Crystal & Space group & System & Functional & Remark & Result \\
\hline
[WCl(OH)$_4$(H$_2$O)]⁻ in aqueous solution & - & octahedral, triplet & ωB97M-V/SMD//B3LYP-D4 with no outer waters & - & intrinsic atomic orbital charge on W 1.63 e; intrinsic atomic orbital charge on the Cl ligand -0.66 e; mean intrinsic atomic orbital charge per hydroxide ligand -0.53 e; intrinsic atomic orbital charge on the water ligand 0.14 e; intrinsic atomic orbital charge on the most positive H 0.431 e; spin population on W 1.85 \\
cubic BN & - & silicon-silicon pair (Si$_{\mathrm{B}}$–Si$_{\mathrm{B}}$), charge +1, spin 1/2, about C2v symmetry, nucleus: N with 3 B at 1.55 to 1.57 Å and 1 Si at 1.70 Å, 1.7 Å from the atom with the most spin, mean of 4 alike & r2SCAN on HSE06 geometries & - & quadrupole coupling eQVzz/h of ¹⁴N -0.70 MHz; net spin on the atom (in its Voronoi cell) 0.039 electrons \\
bixbyite In$_2$O$_3$ & - & gallium-fluorine pair (Ga$_{\mathrm{In}}$–F$_{\mathrm{i}}$), charge 0, spin 1/2, on the In site with 6 O at a mean 2.18 Å, about C1 symmetry, nucleus: F with 2 In at 2.11 to 2.14 Å and 1 O at 2.34 Å, part of the defect, 2.34 Å from the atom with the most spin & r2SCAN on HSE06 geometries & - & net spin on the atom (in its Voronoi cell) 0.057 electrons \\
acid hydrolysis of the Ge–O bond in Ge(OH)$_3$-OSiH$_3$ (a cluster model of SiGe oxide) with aqueous H$_3$O⁺ & - & 4 further explicit waters, etchant at 1 mol/L, associative path & ωB97M-V/C-PCM//B3LYP-D4 & this method missed its lab check; probably too high, as the hydronium must stay beside the bond & Gibbs energy barrier at 25 °C (largest rise from the reactants or any minimum reached first) 57.6 kJ/mol; log10 of the Eyring rate per bond in s⁻¹ (25 °C, 1 mol/L of etchant) 2.7 \\
Ni & Fm-3m & I migration by the interstitial mechanism, ferromagnetic, at rest I takes a site of Ni and pushes that atom out, at the highest saddle for diffusion in three dimensions, I next to 8 Ni, host Ni displaced off the lattice sites & RPBE & - & vibrational energy ħω of I in the fixed host (lower of two modes across the path) 23 meV; vibrational energy ħω of I in the fixed host (higher of two modes across the path) 24 meV \\
amorphous In-Ga-Zn-O (In:Ga:Zn = 1:2:1) & - & Ga atom (bonded to 4 O; 3.90 Å from the defect) at interstitial H (charge -1; as a hydroxyl; nearest metals Ga at 2.3 Å, Ga at 2.3 Å, Zn at 2.8 Å, Zn at 3.0 Å and In at 3.0 Å) & HSE06 on r2SCAN geometries & such values missed their lab check; a learned potential made the glass; metals trap two of the electrons, and in HSE06 such forms are almost never as stable as charge +1; includes a lasting rearrangement of the glass & quadrupole coupling C_Q of ⁷¹Ga -18.5 MHz \\
hexagonal La2O3 & P-3m1 & interstitial B, in the lowest form on its migration path & HSE06 hybrid DFT & a rival form or path lies close; not checked against measurements & relaxation volume (charge -1, Fermi level at the valence band top) 25.4 Å³; relaxation volume (charge -1, Fermi level at the conduction band bottom) 24.6 Å³ \\
the reaction Al(CH3)3* → Al(CH3)2* + CH3* on Rh(111) precovered with 9.9 F per nm² & - & 1.01 nm² cell & r2SCAN+rVV10//rev-vdW-DF2 & the same calculation in rev-vdW-DF2 missed its lab check on clean surfaces' barriers; only an estimate, as no saddle converged; the slab's lower magnetic state isn't used; a reactant or product has no intact minimum & energy of the transition state relative to the gas-phase reactant -4.43 eV; energy of the transition state less that on the clean surface, both relative to the gas -1.79 eV \\
amorphous Ga-Zn-O with Ga:Zn = 1:1 & - & O atom (bonded to 2 Ga and 2 Zn; to 1 Ga and 2 Zn without the defect; 3.63 Å from the defect) at interstitial H (charge -1; as a hydroxyl; nearest metals Zn at 2.4 Å, Zn at 2.4 Å, Zn at 2.5 Å, Zn at 2.6 Å and Ga at 2.7 Å) & HSE06 on r2SCAN geometries & such values missed their lab check; a learned potential made the glass; metals trap two of the electrons; includes a lasting rearrangement of the glass & quadrupole coupling C_Q of ¹⁷O 1.76 MHz \\
4H-SiC & - & magnesium-phosphorus pair (Mg$_{\mathrm{Si}}$–P$_{\mathrm{Si}}$), in its lowest form at each charge & HSE06 hybrid DFT & not checked against measurements & change in formation energy at a hydrostatic volume change of -1.5% (charge 0) 103 meV; change in formation energy at a hydrostatic volume change of +1.5% (charge 0) -103 meV; change in formation energy at -2% biaxial strain in the (001) plane (charge 0) 218 meV; change in formation energy at +2% biaxial strain in the (001) plane (charge 0) -275 meV; change in formation energy at -1% strain under uniaxial stress along [100] in the most favourable orientation (charge 0) 8 meV; change in formation energy at +1% strain under uniaxial stress along [100] in the most favourable orientation (charge 0) -97 meV \\
alpha-Al$_2$O$_3$ & R$\bar{3}$c, rhombohedral & interstitial silver (Ag$_{\mathrm{i}}$), net spin 1 μB at charge +2 and 0 μB at charge +1 & HISS & the same atoms are lower as another defect; this method missed its lab check & transition level above valence band (+2/+1) 2.46 eV; transition level below conduction band (+2/+1) 6.99 eV \\
gaseous ScOF & - & name: fluorooxoscandium & binary-encounter-Bethe (BEB) theory on G0W0 levels//ωB97X-D3(BJ) & not checked against measurements & peak total electron-impact ionization cross section 7.25 Å²; electron energy at the peak of the ionization cross section 92 eV \\
amorphous InGaZnO4 (cooled at 270 K/ps) & - & Zn atom (bonded to 4 O; 3.34 Å from the defect) at interstitial H (charge -1; as a hydroxyl; nearest metals In at 2.4 Å, In at 2.6 Å, Zn at 2.6 Å, Zn at 2.8 Å and Ga at 2.9 Å) & r2SCAN meta-GGA & such values missed their lab check; a learned potential made the glass; it may ionize in a larger cell; metals trap two of the electrons, and in HSE06 such forms are almost never as stable as charge +1; includes a lasting rearrangement of the glass & quadrupole coupling C_Q of ⁶⁷Zn -23.9 MHz; field-gradient asymmetry η 0.55 \\
H in place of one Pt atom 2.3 Å below the Pt(111) surface & - & H sits at the side of the vacancy, whose formation is included & rev-vdW-DF2 & - & height of H above the clean surface's top atoms -0.85 Å; displacement of H from the lattice site 1.46 Å; distance from H to the nearest Pt 1.81 Å; Bader charge of H 0.03 e; largest displacement of a host atom 0.12 Å \\
AlN & - & zirconium-hydrogen pair (Zr$_{\mathrm{Al}}$–H$_{\mathrm{i}}$), charge +1, spin 1/2, about Cs symmetry, nucleus: N with 4 Al at 1.90 to 1.92 Å and 1 H at 2.04 Å, 2.04 Å from the atom with the most spin, mean of 2 alike & r2SCAN on HSE06 geometries & this charge is never the stable one & quadrupole coupling eQVzz/h of ¹⁴N 0.40 MHz; net spin on the atom (in its Voronoi cell) 0.086 electrons \\
gas-phase dissociative electron attachment e⁻ + Mn(OH)(hfac) → Mn(hfac)⁻ + OH & - & hfac: hexafluoroacetylacetonato & PBE0-D3(BJ)//ωB97X-D3(BJ) & not checked against measurements & thermochemical threshold energy at 0 K 2.20 eV \\
amorphous In-Ga-Zn-O (In:Ga:Zn = 3:2:1) & - & O atom (bonded to 2 In and 2 Ga; 3.44 Å from the defect) at an O vacancy (charge 0; the missing O was bonded to 2 In, 1 Ga and 1 Zn; nearest metals Zn at 1.5 Å, Ga at 1.7 Å, In at 2.2 Å, In at 2.7 Å and In at 3.2 Å) & LAK on r2SCAN geometries & such values missed their lab check; a learned potential made the glass & quadrupole coupling C_Q of ¹⁷O 3.05 MHz \\
step *Ru(acac)3 → *Ru(CH$_3$C(O)CHC(CH$_2$)O)(acac)2 + *H on the (10$\bar{1}$1) facet of ruthenium & - & acac: acetylacetonate & harmonic transition-state theory on r2SCAN+rVV10//rev-vdW-DF2 & the same calculation in rev-vdW-DF2 missed its lab check on barriers; close to its periodic image, so may depend on the cell's size & log10 of the forward rate constant in s⁻¹ (200 °C) 12.4; log10 of the forward rate constant in s⁻¹ (300 °C) 12.5; log10 of the forward rate constant in s⁻¹ (400 °C) 12.5; log10 of the backward rate constant in s⁻¹ (300 °C, per site at unit coverages) 5.6 \\
non-crystalline SiO$_2$ bearing 4.1 fluorine atoms per nm² & - & etch step (*O)SiF3 + HF(g) + NH3(g) → *OH + NH3(g) + SiF4(g) (HF breaking the last Si-O back bond, with NH3 as the proton's relay; once the site has reacted with 2 HF), at the Si that starts bonded to F at 1.56, F at 1.57, F at 1.57 and O at 1.60 Å, whose 1.60 Å bond breaks, 1.45 nm² cell & HSE06-D3(BJ)//r2SCAN+rVV10 with a ωB97M-V cluster correction & not checked against measurements; one patch of a glass that a learned potential made; one site of one small amorphous model; the surface is metastable, as it has a lower form & reaction energy (from the separated reactants to the separated products) 0.00 eV; reaction energy (from the separated reactants to the adsorbed products, before desorption) -0.72 eV; desorption energy of both gaseous products 0.73 eV \\
6.25 cat.% Y-doped monoclinic (P21/c) HfO$_2$ with charge-compensating vacancies on 1.56% of the oxygen sites and the dopants filling consecutive cation planes perpendicular to the c axis of the polar phase & - & stress-free, Hf30Y2O63 cell & HSE06 on r2SCAN+rVV10 geometries & not checked against measurements & calculated band gap (counting any defect levels) 5.18 eV \\
solid Ga(C13H30N3S)(Me)2 (C13H30N3S has SMILES CC(C)(C)N=S(C)(=NC(C)(C)C)[N-]C(C)(C)C) & - & molecular crystal, space group P21/c, 8 formula units per primitive cell, hypothetical packing copied from the Al analogue, an ordered model of a disordered crystal & rev-vdW-DF2 & - & mean Ga-N bond length 2.016 Å; mean Ga-C bond length 1.980 Å; shortest intermolecular N-H contact 2.38 Å; shortest intermolecular H-H contact 2.00 Å; shortest intermolecular C-H contact 2.76 Å \\
orthorhombic Sb$_2$Se$_3$ & - & interstitial potassium (K$_{\mathrm{i}}$) & r2SCAN+rVV10 & this charge state isn't settled & distance from the K atom to its nearest neighbour, Se (charge -1) 3.01 Å \\
hexagonal wurtzite CdSe (P6₃mc) containing 4.9×10²⁰ I per cm³ on Se sites, 2.78% of them & - & periodic array of neutral dopants, at the undoped r2SCAN+rVV10 lattice, no spin-orbit coupling & TASK on r2SCAN geometries & not checked against measurements & band velocity relative to the undoped band's (corrected for the array's band folding, at the Fermi surface) 1; spectral weight kept by the unfolded band (at the Fermi surface) 99 %; share of the band on I (at the Fermi surface) 1.0 %; share of the band on the replaced atom before doping (at the Fermi surface) 1.3 % \\
amorphous Ga-Zn oxide (Ga:Zn = 1:5) & - & Zn atom (bonded to 4 O; to 5 O without the defect; 2.79 Å from the defect) at interstitial H (charge +1; as a hydroxyl; nearest metals Zn at 2.4 Å, Zn at 2.4 Å, Zn at 2.5 Å, Zn at 2.6 Å and Zn at 2.8 Å) & HSE06 on r2SCAN geometries & such values missed their lab check; a learned potential made the glass; includes a lasting rearrangement of the glass & quadrupole coupling C_Q of ⁶⁷Zn 27.8 MHz \\
amorphous GeSe2 & - & reaction Ge-Se + HCl → Ge-Cl + H-Se of one molecule with one Ge-Se bond, at one 2.44 Å bond picked for a low transition state, with the attacked Ge bonded to 2 Se, and the leaving Se to 2 Ge at an angle of 94° to the bond, at the transition state & r2SCAN+rVV10 & a learned potential made the glass; the attacked bond doesn't fully break & Bader charge of the attacked Ge 0.80 e; Bader charge of the leaving Se -0.45 e; Bader charge of the molecule's Cl -0.50 e; Bader charge of the transferred H 0.27 e \\
amorphous Si3N4 with 4.3 F and 4.3 NH per nm² & - & etch step (*N)SiF3 + Cl(g) → *N• + SiClF3(g) (Cl• breaking the last Si-N back bond, from the Si side; once the site has reacted with 2 HF), at a site where one Si atom starts bonded to F at 1.57, F at 1.58, F at 1.58, N at 1.67 Å, 1.16 nm² cell & RPBE//r2SCAN+rVV10 & r2SCAN+rVV10 missed its lab check on barriers; a higher saddle may lie on the way; its edge-sharing tetrahedra may be unusually reactive; one patch of a glass that a learned potential made; one site of one small amorphous model; semilocal DFT tends to lower or remove radicals' barriers; the product is barely a minimum; the surface is metastable, as it has a lower form & reverse barrier (from the adsorbed products) 0.09 eV \\
Ni$_3$Sn$_4$ & C2/m, monoclinic & Ni3Sn4-type structure, axes b < c < a, β = 105°, in tension along [001], other stresses relaxed & r2SCAN meta-GGA & - & strain energy (at 1% tensile strain) 0.8 meV/atom; strain energy (at 2.5% tensile strain) 4.6 meV/atom; strain energy (at 5% tensile strain) 16.4 meV/atom; strain energy (at 7.5% tensile strain) 33.1 meV/atom; strain energy (at 8.8% tensile strain) 42.5 meV/atom; strain energy (at 10% tensile strain) 52.3 meV/atom \\
a shorted capacitor of wurtzite Al0.67Sc0.33N (0001) between Ti-ended TiN(111) electrodes & - & 8 cation planes thick, ordered alloy with zigzag chains of the rarer cation, rock-salt TiN strained to fit the film, single domain, with Si in place of all the outermost cations at its top interface, polarized away from the top interface, planes counted from the interface that the polarization points away from & r2SCAN+rVV10 & not checked against measurements; the electrode is strained by up to 5.6%; an interface reacted & mean cation Bader charge in cation plane 1 1.61 e; mean cation Bader charge in cation plane 2 2.20 e; mean cation Bader charge in cation plane 3 2.22 e; mean cation Bader charge in cation plane 4 2.23 e; mean cation Bader charge in cation plane 5 2.23 e; mean cation Bader charge in cation plane 6 2.22 e \\
GaN & - & interstitial rhodium (Rh$_{\mathrm{i}}$), charge 0, spin 1/2, about C1 symmetry, nucleus: Ga with 4 N at 1.85 to 1.95 Å, 3.52 Å from the atom with the most spin & DD-PBE0 on HSE06 geometries & the isotropic part lacks core polarization & isotropic ⁶⁹Ga hyperfine coupling a 55.0 MHz; axial ⁶⁹Ga hyperfine coupling b (A∥ = a + 2b) 6.48 MHz \\
cubic diamond (C) & - & palladium substitutional (Pd$_{\mathrm{C}}$), charge -2, spin 1, about C3v symmetry, nucleus: C with 4 C at 1.52 to 1.55 Å, 4.0 Å from the atom with the most spin, mean of 3 alike & r2SCAN on HSE06 geometries & - & net spin on the atom (in its Voronoi cell) 0.017 electrons \\
AlH2Cp adsorbed on Al/Cu-terminated η2-CuAl(001) (axes b < c < a) & - & - & detailed balance with unit sticking on rev-vdW-DF2 & this method missed its lab check on binding energies & log10 of the desorption rate constant in s⁻¹ (200 °C) -4.5; log10 of the desorption rate constant in s⁻¹ (300 °C) -0.7; log10 of the desorption rate constant in s⁻¹ (400 °C) 2.0 \\
baddeleyite-type HfO$_2$ & - & aluminum-aluminum pair (Al$_{\mathrm{Hf}}$–Al$_{\mathrm{Hf}}$), in its lowest form at each charge & r2SCAN meta-GGA & its two charges lie on unlike sites or axes; not checked against measurements & transition level above valence band (0/-2) 0.94 eV; pressure coefficient of the transition level's height above the valence band (0/-2) 14 meV/GPa; pressure coefficient of the transition level's depth below the conduction band (0/-2) -8 meV/GPa \\